ordered Sn₀.₁₈₇₅Ge₀.₄₃₇₅Si₀.₃₇₅ (Cm, #8)
functional: r2SCAN meta-GGA
lattice constant a: 26.72 Å
unit cell dimension b: 4.064 Å
c-axis length: 7.053 Å

In2Ga4P5As (R3), N substituting for P (next to 4 Ga), 1 in 10
functional: r2SCAN meta-GGA
lattice constant a: 6.788 Å
c-axis length: 19.31 Å
average distance from the dopant site to its 4 nearest neighbors: 2.081 Å
change in average atomic volume: -4.433 %

Fr2NaFeCl6 (Fm-3m)
functional: r2SCAN meta-GGA
lattice constant a: 10.45 Å

ordered LiBa₀.₅Ca₀.₅P (P3̄m1, #164)
functional: HSE06 hybrid DFT
lattice constant a: 4.407 Å
c-axis length: 7.826 Å
volumetric mass density: 3.195 g cm⁻³
average nearest-neighbor distance ⟨dNN⟩: 2.754 Å
separation of the closest pair of atoms: 2.558 Å

Ni₉SbZn₂ (P4/mmm, #123)
functional: r2SCAN meta-GGA
lattice constant a: 3.612 Å
c-axis length: 10.61 Å

Ba₆Ge₂O (P2₁/c, #14), substitutional chlorine impurity at the oxygen site (ClO), site fraction 1/4
functional: r2SCAN meta-GGA
lattice constant a: 7.544 Å
unit cell dimension b: 8.620 Å
c-axis length: 13.35 Å
average distance from the dopant site to its 6 nearest neighbors: 3.176 Å
change in average atomic volume: 4.718 %

Mg₇PSc₇Se₁₃ (R3, #146)
functional: r2SCAN meta-GGA
lattice constant a: 9.988 Å
c-axis length: 19.98 Å

ordered Mg₀.₂₅Zn₀.₇₅S₀.₂₅Se₀.₇₅ (Cm, #8), substitutional gold impurity at the magnesium site (AuMg), site fraction 1/4
functional: r2SCAN meta-GGA
lattice constant a: 14.76 Å
unit cell dimension b: 4.000 Å
c-axis length: 6.916 Å
average distance from the dopant site to its 4 nearest neighbors: 2.528 Å
change in average atomic volume: -0.202 %

Mg₂O₄Si (P3̄m1, #164), substitutional platinum impurity at the magnesium site (PtMg) (site 2 of 2), doped with 6.25% platinum
functional: HSE06 hybrid DFT
lattice constant a: 5.968 Å
c-axis length: 4.806 Å
average distance from the dopant site to its 6 nearest neighbors: 2.236 Å
change in average atomic volume: 1.504 %

211 MAX phase AlCTa₂, substitutional antimony impurity at the aluminum site (SbAl), site fraction 1/8
functional: r2SCAN meta-GGA
lattice constant a: 3.095 Å
c-axis length: 13.91 Å
average distance from the dopant site to its 12 nearest neighbors: 2.987 Å
change in average atomic volume: 0.978 %

CoNa₃O₂ (P4₂/mnm, #136)
functional: HSE06 hybrid DFT
lattice constant a: 9.363 Å
c-axis length: 4.624 Å

AgAu3Ga4O8 (R-3m)
functional: HSE06 hybrid DFT
lattice constant a: 6.018 Å
c-axis length: 18.44 Å
volumetric mass density: 9.523 g cm⁻³
average nearest-neighbor distance ⟨dNN⟩: 2.007 Å
average distance from Au to its 2 nearest neighbors: 2.061 Å